First-principles data

r2SCAN+rVV10//rev-vdW-DF2 gives Co(CH2CHCH) on Co/Si-terminated CoSi2(110) (remark: the same calculation in rev-vdW-DF2 missed its lab check; some starts fell apart, so it may be short-lived) a formation energy w.r.t. Co(s) + CH4(g) + H2(g) of 2.13 eV. RPBE//rev-vdW-DF2 predicts that CCHCHCC on Al/Ru-terminated RuAl(110) (remark: the same calculation in rev-vdW-DF2 missed its lab check) has a formation energy with CH4(g) and H2(g) as reference states of 7.17 eV. optB88-vdW//rev-vdW-DF2 gives Al(N(CH3)2)(acac) adsorbed on Al/Cu-terminated η2-CuAl(001) (axes b < c < a) (acac: acetylacetonate) (remark: the same calculation in rev-vdW-DF2 missed its lab check) an energy of formation from Al(s), CH4(g), H2O(g), NH3(g) and H2(g) of 2.23 eV. r2SCAN+rVV10//rev-vdW-DF2 gives MoO(acac)2(OH) adsorbed on Mo(111) (acac: acetylacetonate) (remark: the same calculation in rev-vdW-DF2 missed its lab check; close to its periodic image, so may depend on the cell's size) a formation energy w.r.t. Mo(s) + CH4(g) + H2O(g) + H2(g) of 2.83 eV. rev-vdW-DF2 predicts that CH3C(CH2)CH2 adsorbed on Al/Cu-terminated θ-CuAl2(101) (remark: this method missed its lab check; the surface itself rearranges) has a formation energy with CH4(g) and H2(g) as reference states of 3.06 eV. rev-vdW-DF2 predicts that Hf(HF)NF3 on Hf/N-terminated HfN(100) (remark: this method missed its lab check) has a formation energy w.r.t. Hf(s) + HF(g) + NH3(g) + H2(g) of -9.07 eV. optB88-vdW//rev-vdW-DF2 gives cyclo[C(CH2CH3)CH2CH2CH2CH2](ads) on Ni2Al3(10-11), Al-terminated (remark: the same calculation in rev-vdW-DF2 missed its lab check) a formation energy with CH4(g) and H2(g) as reference states of 4.16 eV. DFT (r2SCAN) gives interstitial O near the interface of amorphous HfO2 on amorphous In3GaZn2O8 (5.1 Å into the amorphous HfO2 from interface 1, bonded to 3 Hf + 1 O at charge +2, bonded to 3 Hf at charge -2, Fermi level at the VBM of amorphous In3GaZn2O8, against O2 molecules) (remark: one site in one model; the defect moves or rebonds away from this site; not checked against measurements) a formation energy of the defect with charge q = 0 of 0.61 eV and a formation energy of the defect with charge q = -1 of 0.92 eV. RPBE//rev-vdW-DF2 predicts that H on Mo3Si(110), Si-terminated and precovered with 17.7 Si adatoms/nm² (surface cell area 1.35 nm²) (remark: the same calculation in rev-vdW-DF2 missed its lab check on clean surfaces; the surface itself rearranges; the layer rearranges into a lower form than its reference; the search may have missed a lower arrangement of the layer) has an energy of formation from H2(g) of -0.29 eV and a ΔΔE_ads vs. clean surface (positive = weaker binding) of -0.36 eV. r2SCAN+rVV10//rev-vdW-DF2 gives NiCl adsorbed on Ni/Si-terminated NiSi(111) precovered with 2.6 H per nm² (1.16 nm² cell) (remark: the same calculation in rev-vdW-DF2 missed its lab check on clean surfaces; the layer rearranges into a higher form than its reference, and a lower one may exist) a formation energy w.r.t. Ni(s) + HCl(g) + H2(g) of -1.72 eV and a ΔΔE_ads vs. clean surface (positive = weaker binding) of 0.34 eV. HISS gives interstitial H near the interface of Al2O3 on cation-terminated In0.5Ga0.5As(001) (0.4 Å into the amorphous Al2O3 from interface 1, the upper cation-terminated (001) face of In0.5Ga0.5As against Al2O3, bonded to 1 O at charge +1, bonded to 1 In at charge -1, Fermi level at the VBM of In0.5Ga0.5As, against H2 molecules) (remark: one site in one model; includes a wider rearrangement of the stack; not converged with the cell's size; not checked against measurements) a formation energy of the defect with charge q = -1 of 1.80 eV. DFT (r2SCAN) predicts that interstitial H near the interface of SiO2 on Si(111) (0.1 Å into the amorphous SiO2 from interface 1, bonded to 2 Si at charge +1, bonded to 1 Si at charge -1, Fermi level at the VBM of Si, against H2 molecules) (remark: one site in one model; not checked against measurements) has a formation energy of the defect with charge q = +1 of 0.55 eV and a formation energy of the defect with charge q = 0 of 0.97 eV. hybrid DFT (HSE06) predicts that interstitial K in the Si4O5N2/Si(001) interface region (0.3 Å into the Si from interface 2, bonded to 1 H + 2 N + 6 O at charge +1, bonded to 1 H + 2 N + 2 O + 2 Si at charge -1, Fermi level at the VBM of Si, against bcc K) (remark: one site in one model; includes a wider rearrangement of the stack; a hybrid's energy for a metal is a doubtful reference; not checked against measurements) has a formation energy of the defect with charge q = 0 of 3.24 eV and a formation energy of the defect with charge q = -1 of 4.33 eV. optB88-vdW//rev-vdW-DF2 predicts that H adatom on Ir(211) precovered with 7.3 CO per nm² (surface cell area 1.09 nm²) (remark: the same calculation in rev-vdW-DF2 missed its lab check on clean surfaces; the layer rearranges into a lower form than its reference) has an energy of formation from H2(g) of -0.44 eV and a ΔΔE_ads vs. clean surface (positive = weaker binding) of 0.28 eV. RPBE//rev-vdW-DF2 gives surface-bound Hf(CH3NCH2) on (210)-oriented HfSi (silicon termination, axial lengths b < c < a) (remark: the same calculation in rev-vdW-DF2 missed its lab check) a formation energy w.r.t. Hf(s) + CH4(g) + NH3(g) + H2(g) of 2.68 eV. hybrid DFT (HSE06) predicts that a Ga vacancy near the HfO2/GaN(0001) interface (GaN/HfO2, Ga-polar (0001) GaN at interface 1, 6.1 Å into GaN, 4×N coordination, E_F at VBM of GaN, against α-Ga) (remark: one site in one model; a broken-symmetry spin state; a hybrid's energy for a metal is a doubtful reference; not checked against measurements) has a formation energy of the defect with charge q = +1 of 7.15 eV. RPBE//rev-vdW-DF2 predicts that CH2CCH adsorbed on the Al-terminated NiAl(100) surface (remark: the same calculation in rev-vdW-DF2 missed its lab check) has a formation energy with CH4(g) and H2(g) as reference states of 3.13 eV. DFT (r2SCAN) gives Zr on Si's site near the interface of Hf0.5Zr0.5O2/SiO2 on Si(001) (0.8 Å into the amorphous SiO2 from interface 3, the second interface of SiO2 with Hf0.5Zr0.5O2, at a site bonded to 4 O, Fermi level at the VBM of Si, against hcp Zr and Si) (remark: one site in one model; not checked against measurements) a formation energy of the defect with charge q = 0 of -0.31 eV. rev-vdW-DF2 predicts that Ti(CH3)Cl adsorbed on Al-terminated Al3Ti(110) precovered with 5.7 Al(CH3) per nm² (1.4 nm² cell) (remark: this method missed its lab check on clean surfaces; the layer has a lower arrangement that the search missed; the search may have missed a lower arrangement of the layer) has a formation energy w.r.t. Ti(s) + CH4(g) + HCl(g) + H2(g) of -1.56 eV and a ΔΔE_ads vs. clean surface (positive = weaker binding) of 0.03 eV. HISS predicts that a C vacancy near the interface of nitrided SiO2 on the polar faces of 4H-SiC (5.8 Å into the 4H-SiC from interface 2, the C face, (000-1), of 4H-SiC against nitrided SiO2, at a site bonded to 4 Si, Fermi level at the VBM of 4H-SiC, against graphite) (remark: one site in one model; not checked against measurements) has a formation energy of the defect with charge q = +2 of 1.45 eV, a formation energy of the defect with charge q = +1 of 3.32 eV, a formation energy of the defect with charge q = 0 of 5.32 eV, a formation energy of the defect with charge q = -1 of 8.60 eV and a formation energy of the defect with charge q = -2 of 11.74 eV. DFT (r2SCAN) gives interstitial O near the interface of SiO2 on Si0.75Ge0.25(110) strained to Si (3.3 Å into the amorphous SiO2 from interface 1, bonded to 2 Si at charge 0, bonded to 2 Si at charge -2, Fermi level at the VBM of Si0.75Ge0.25, against O2 molecules) (remark: one site in one model; its rebonding leaves an atom further out short of a bond; not checked against measurements) a formation energy of the defect with charge q = -1 of -2.36 eV. HISS predicts that Cl on O's site in amorphous In-Ga oxide (In:Ga = 1:5) (mean over sites, Fermi level at the conduction band minimum, against ½Cl2 and ½O2) (remark: a learned potential made the glass; not checked against measurements) has a formation energy at charge +1 of 2.96 eV. hybrid DFT (HSE06) predicts that Ga vacancy point defect near the junction of GaN(0001) and Al0.5Ga0.5N lattice-coherent with it in the plane (GaN/Al0.5Ga0.5N, Ga-polar (0001) GaN at interface 1, 6.2 Å into GaN, 4×N coordination, E_F at VBM of GaN, against α-Ga) (remark: one site in one model; a broken-symmetry spin state; a hybrid's energy for a metal is a doubtful reference; not checked against measurements) has a formation energy of the defect with charge q = +1 of 7.15 eV. HISS predicts that S_O near the amorphous Al2O3/MoS2 monolayer heterointerface (6.6 Å into the amorphous Al2O3 from interface 1, at a site bonded to 3 Al, Fermi level at the VBM of monolayer MoS2, against orthorhombic S8 and O2 molecules) (remark: one site in one model; includes a wider rearrangement of the stack; not checked against measurements) has a formation energy of the defect with charge q = +2 of 2.23 eV. HSE06+D3(BJ) gives a near-interface oxygen interstitial in a-HfO2/ML-MoS2 (0.1 Å into the monolayer MoS2 from interface 2, bonded to 3 Hf at charge +2, bonded to 3 Hf at charge -2, Fermi level at the VBM of monolayer MoS2, against O2 molecules) (remark: one site in one model; its depth differs with its charge; not checked against measurements) a formation energy of the defect with charge q = -1 of 2.01 eV. HISS predicts that W_Hf near the amorphous HfO2/WSe2 monolayer heterointerface (1.8 Å into the amorphous HfO2 from interface 1, at a site bonded to 5 O, Fermi level at the VBM of monolayer WSe2, against bcc W and hcp Hf) (remark: one site in one model; includes a wider rearrangement of the stack; not converged with the cell's size; a hybrid's energy for a metal is a doubtful reference; not checked against measurements) has a formation energy of the defect with charge q = -1 of 7.89 eV and a formation energy of the defect with charge q = -2 of 9.76 eV. RPBE//rev-vdW-DF2 predicts that adsorbed CHCCCHCO on Rh(100) (remark: the same calculation in rev-vdW-DF2 missed its lab check) has a ΔE_form with CH4, H2O and H2 gases as the energy reference of 7.42 eV. rev-vdW-DF2 predicts that SiH2I adsorbed on Si-terminated NbSi2(10-12) precovered with 13.7 Si per nm² (1.53 nm² cell) (remark: this method missed its lab check on clean surfaces; the layer has a lower arrangement that the search missed) has a ΔE_form with SiH4, HI and H2 gases as the energy reference of -1.59 eV. r2SCAN+rVV10//rev-vdW-DF2 gives SiH3SiHSiH3 adsorbed on Si-terminated MnP-type RhSi(011) (axes b < a < c) precovered with 4.4 PF3 per nm² (surface cell area 1.58 nm²) (remark: the same calculation in rev-vdW-DF2 missed its lab check on clean surfaces; an adsorbed state may be short-lived) a formation energy with SiH4(g) and H2(g) as reference states of 0.00 eV. hybrid DFT (HSE06) gives an O vacancy near the interface of GeO2 on Ge(110) (5.2 Å into the amorphous GeO2 from interface 1, at a site bonded to 2 Ge, Fermi level at the VBM of Ge, against O2 molecules) (remark: one site in one model; a charge may be bound only by the small cell; not checked against measurements) a formation energy of the defect with charge q = -2 of 4.86 eV. DFT (r2SCAN) predicts that a V_O defect in the vicinity of the interface between Al2O3 and the As-terminated (001) surface of GaAs (4.7 Å into the amorphous Al2O3 from interface 1, the upper As-terminated (001) face of GaAs against Al2O3, at a site bonded to 2 Al, Fermi level at the VBM of GaAs, against O2 molecules) (remark: one site in one model; not checked against measurements) has a formation energy of the defect with charge q = +1 of 6.70 eV and a formation energy of the defect with charge q = 0 of 5.53 eV. HISS gives near-interface V_N, SiO2 on the polar faces of Al0.25Ga0.75N (0.7 Å into the Al0.25Ga0.75N from interface 2, the N face, (000-1), of Al0.25Ga0.75N against SiO2, at a site bonded to 1 Al + 2 Ga + 1 Si, Fermi level at the VBM of Al0.25Ga0.75N, against N2 molecules) (remark: one site in one model; the defect moves or rebonds away from this site; includes a wider rearrangement of the stack; its rebonding leaves an atom further out short of a bond; not checked against measurements) a formation energy of the defect with charge q = +2 of -1.27 eV.